DFT results

formula	case	method	remark	C_Q(⁷¹Ga) [MHz]
amorphous InGaZnO4	Ga atom (bonded to 4 O; 3.20 Å from the defect) at an O vacancy holding one H (charge -1; as H on metal; the missing O was bonded to 3 In and 1 Zn; nearest metals Zn at 1.6 Å, In at 2.0 Å, In at 2.3 Å, In at 2.5 Å and Ga at 3.6 Å)	HSE06 on r2SCAN geometries	such values missed their lab check; a learned potential made the glass; metals trap two of the electrons, and in HSE06 such forms are almost never as stable as charge +1	-12.5